DFT results

Al₃P₂N (No. 36)
functional: PBEsol
electron effective mass m*: 0.35 m0

InAl3P4 (R3m)
functional: PET-OMAD-S (machine-learned potential)
bulk modulus B_0: 78 GPa

D022 niobium trialuminide, at 15 GPa
functional: PBEsol
Drude plasma energy ħω_p averaged over directions: 1.766 eV
free-carrier plasma energy in the ab plane: 1.730 eV
ω_p ∥ c: 1.837 eV
orientation-averaged ρλ product: 80.68 10⁻¹⁶ Ω m²
bulk resistivity × MFP, basal plane: 80.43 10⁻¹⁶ Ω m²

ordered AlSb₀.₂₅As₀.₇₅ (No. 215)
functional: PBEsol
direction-averaged hole mass m_h (harmonic mean): 0.196 m0
isotropic shear modulus μ (Hill approximation): 36.03 GPa
E_Hill: 91.56 GPa
highest zone-center phonon frequency of the computed cell: 382.0 cm^-1
energy relative to the composition-weighted average of AlAs and AlSb in their F4̄3m forms: 27.39 meV atom⁻¹
Voigt-Reuss-Hill Poisson ratio ν_VRH: 0.271